{"compound": "CsFePdF6", "space_group": "P312", "method": "r2SCAN+U", "hole eff. mass (ab plane) [m_e]": 10}
{"compound": "Ho(IO3)3", "space_group": "P2_1/c", "method": "r2SCAN", "hole effective mass at 14° from the c axis [m_e]": 3.9, "effective hole mass parallel to b [m_e]": 9.5, "hole effective mass at 14° from the normal to the bc plane [m_e]": 9.6}